Calculated properties

hydroxylated rutile SnO2(110), with 4.7 terminal OH and 4.7 bridging OH per nm², reaction O-H* + HfCp(NMe2)3 → O-Hf(C5H5)(NMe2)2* + HNMe2 (HfCp(NMe2)3 = (cyclopentadienyl)tris(dimethylamido)hafnium), 1.29 nm² cell, gas at 10 Pa by transition-state theory on optB88-vdW//r2SCAN+rVV10 (remark: r2SCAN+rVV10 missed its lab check on sticking probabilities; an upper limit; no saddle was found; sensitive to the slab's thickness) => log10 of the reaction probability per collision (250 °C) 0.0
clean TiC(100) surface, reaction Ru(EtCp)2 → C14H17Ru* + H* (by C-H scission; Ru(EtCp)2 = bis(ethylcyclopentadienyl)ruthenium), simulation cell cross-section 1.21 nm² by optB88-vdW//r2SCAN+rVV10 (remark: r2SCAN+rVV10 missed its lab check on barriers; crowded by its periodic images) => activation barrier (from the adsorbed state) 1.01 eV, transition-state energy (relative to the separated reactants) -0.04 eV
amorphous SiO₂ with 4.1 OH/nm², reaction C4H7O2* + H2O → nPrCOOH + OH* at a full inhibitor layer of butanoic acid (bound by nPrCOOH + OH* → C4H7O2* + H2O; 3.4 per nm²), 10 Pa gas pressure, 1.45 nm² cell by transition-state theory on r2SCAN+rVV10 (remark: this method missed its lab check on layers' densities and losses; a higher saddle may lie on the way; one patch of a glass that a learned potential made; the slab has a lower form) => Arrhenius activation energy of the reaction from the adsorbed state (250 °C) 0.93 eV, log10 of the prefactor of the reaction from the adsorbed state in s⁻¹ (250 °C) 12.0, log10 of the rate constant of the reaction from the adsorbed state in s⁻¹ (250 °C) 3.1, log10 of the reverse rate constant in s⁻¹ (250 °C) 1.9, log10 of the reaction probability per collision (250 °C) -8.5
bare Cu(111) surface, reaction Hf(MeCp)2Me2 → Hf(MeCp)2Me* + Me* (Hf(MeCp)2Me2 = dimethylbis(methylcyclopentadienyl)hafnium) at a full inhibitor layer of butanethiol (bound by BuSH → C4H9S* + ½ H2; 6.1 per nm²), 10 Pa gas pressure, 1.48 nm² cell by transition-state theory on rev-vdW-DF2//r2SCAN+rVV10 (remark: not checked against measurements; a higher saddle may lie on the way; a product has no bond to the surface, and might desorb; a surface atom is drawn up, over an unknown barrier; from a constrained structure, not a true saddle; the product can fall back, so it assumes a further step that takes 1 s; the top may be a constrained point on the way into the layer; with estimated vibrations) => log10 of the net rate per site in s⁻¹, ignoring competing reactions (150 °C) -39.0, log10 of the net rate per site in s⁻¹, ignoring competing reactions (250 °C) -33.1, log10 of the net rate per site in s⁻¹, ignoring competing reactions (350 °C) -30.0
bare W(110) surface, reaction Hf(NEtMe)4 → C12H31HfN4* + H* (by C-H scission; Hf(NEtMe)4 = tetrakis(ethylmethylamido)hafnium) at a full inhibitor layer of aniline (bound by aniline → C6H6N* + ½ H2; 2.7 per nm²), less one molecule per cell,, 10 Pa gas pressure, 1.48 nm² cell by transition-state theory on optB88-vdW//r2SCAN+rVV10 (remark: not checked against measurements; an unconfirmed saddle; with estimated vibrations) => Arrhenius activation energy of the reaction from the adsorbed state (250 °C) 0.44 eV, log10 of the rate constant of the reaction from the adsorbed state in s⁻¹ (250 °C) 5.2, log10 of the reverse rate constant in s⁻¹ (250 °C) 4.8, log10 of the reaction probability per collision (250 °C) -2.9
bare Rh(111), reaction [C6H6N]* + HfCl4 → Cl* + [C6H6N]HfCl3 at a full inhibitor layer of aniline (bound by aniline → C6H6N* + ½ H2; 3.0 per nm²), 0.99 nm² cell, gas at 10 Pa by transition-state theory on r2SCAN+rVV10 (remark: not checked against measurements; r2SCAN+rVV10's magnetism here may be an artefact; the separated products may be too high; with estimated vibrations) => Arrhenius activation energy of desorption of the gaseous product (250 °C) 1.70 eV, log10 of the prefactor of desorption of the gaseous product in s⁻¹ (250 °C) 18.9, log10 of the rate constant of desorption of the gaseous product in s⁻¹ (250 °C) 2.6
amorphous Al2O3 with 7.2 OH per nm², reaction O-H* + MoO2(acac)2 → O-MoO2(acac)* + Hacac (MoO2(acac)2 = bis(acetylacetonato)dioxomolybdenum) at a full inhibitor layer of (dimethylamino)trimethylsilane (bound by SiMe3(NMe2) + H* → SiC3H9* + C2H7N; 2.7 per nm²), less one molecule per cell,, 1.11 nm² cell, gas at 10 Pa by transition-state theory on r2SCAN+rVV10 (remark: not checked against measurements; crowded by its periodic images; one patch of a glass that a learned potential made; the slab has a lower form; with estimated vibrations) => Arrhenius activation energy of the reaction from the adsorbed state (250 °C) 0.99 eV, log10 of the prefactor of the reaction from the adsorbed state in s⁻¹ (250 °C) 13.1, log10 of the rate constant of the reaction from the adsorbed state in s⁻¹ (250 °C) 3.5
amorphous HfO₂ with 6.7 OH/nm², MoCl5 adsorbed on a full inhibitor layer of bis(dimethylamino)dimethylsilane (bound by SiMe2(NMe2)2 + H* → SiC4H12N* + C2H7N; 1.7 per nm²), less one molecule per cell,, 10 Pa gas pressure, 1.19 nm² cell by transition-state theory on r2SCAN+rVV10 (remark: not checked against measurements; its electronic state is in doubt; one patch of a glass that a learned potential made; with estimated vibrations) => log10 of the equilibrium fractional coverage by the intact molecule, ignoring reactions (400 °C) -8.3
clean TiN(100) surface, reaction MoO2Cl2 → MoO2Cl* + Cl* at a full inhibitor layer of pyridine (bound by pyridine → C5H4N* + ½ H2; 4.5 per nm²), 10 Pa gas pressure, 1.78 nm² cell by transition-state theory on optB88-vdW//r2SCAN+rVV10 (remark: not checked against measurements; from a constrained structure, not a true saddle; the adsorbed precursor is ionized, so this holds only at about one per cell; the top may be a constrained point on the way into the layer; with estimated vibrations) => log10 of the rate constant of the reaction from the adsorbed state in s⁻¹ (400 °C) 5.4, log10 of the forward rate per site in s⁻¹, ignoring the reverse reaction (400 °C) 0.6
wurtzite-phase ZnO(0001) hydroxylated to a coverage of 5.6 bridge-bonded OH per nm², reaction O-[C3H9Si]* + MoO2Cl2 → O-MoOCl2(O[C3H9Si])* at a full inhibitor layer of (dimethylamino)trimethylsilane (bound by SiMe3(NMe2) + H* → SiC3H9* + C2H7N; 2.8 per nm²), 10 Pa gas pressure, 1.44 nm² cell by transition-state theory on optB88-vdW//r2SCAN+rVV10 (remark: not checked against measurements; from a constrained structure, not a true saddle; other bonds change too; the polar slab has an unscreened field; the top may be a constrained point on the way into the layer; with estimated vibrations) => log10 of the net rate per site in s⁻¹, ignoring competing reactions (250 °C) -10.0, log10 of the net rate per site in s⁻¹, ignoring competing reactions (400 °C) -8.1, log10 of the net rate per site in s⁻¹, ignoring competing reactions (550 °C) -7.0
OH-terminated a-MoO₃ (4.1 OH/nm²) as a model for molybdenum native oxide, reaction Ru(tmm)(CO)3 → Ru(tmm)(CO)2* + CO (Ru(tmm)(CO)3 = tricarbonyl(trimethylenemethane)ruthenium) at a full inhibitor layer of aniline (bound by aniline + OH* → C6H6N* + H2O; 2.7 per nm²), less one molecule per cell,, simulation cell cross-section 1.46 nm² by optB88-vdW//r2SCAN+rVV10 (remark: not checked against measurements; a structure isn't fully relaxed; one patch of a glass that a learned potential made) => reaction energy (from the separated reactants to the adsorbed products) 0.08 eV, reaction energy (from the separated reactants to the separated products) 0.39 eV
a-Si₃N₄ surface bearing 4.3 NH₂ groups and 4.3 NH groups per nm², HfCl4 adsorbed on a full inhibitor layer of octylphosphonic acid (bound by OctPO3H2 + NH2* → PC8H18O3* + NH3; 4.3 per nm²), 10 Pa gas pressure, 1.16 nm² cell by transition-state theory on rev-vdW-DF2//r2SCAN+rVV10 (remark: not checked against measurements; one patch of a glass that a learned potential made; the slab has a lower form; with estimated vibrations) => log10 of the equilibrium fractional coverage by the intact molecule, ignoring reactions (250 °C) -10.4